Calculated properties

When a (100) slab of copper zinc titanium telluride (Cu2ZnTiTe4) (space group #111) is calculated with r2SCAN meta-GGA, the E_vac − E_VBM is 4.87 eV. When a (112) slab of KBa2SiO4F (space group #140) is calculated with r2SCAN meta-GGA, the E_vac − E_VBM is 3.29 eV. We ran r2SCAN meta-GGA on a (001) slab of ZnGe5As2 (space group #115) and found that its E_vac − E_VBM is 4.41 eV. When a (11-20) slab of cesium bismuth vanadium oxide (Cs3Bi2V3O12) (space group #173) is calculated with r2SCAN meta-GGA, the E_vac − E_VBM is 5.51 eV.